Calculated properties

Within r2SCAN+SOC, the (110) ordered Ba0.5Sr0.25Ca0.25 surface (F-43m) (film thickness 16.6 Å) is found to have a specific surface energy of 0.38 J m⁻².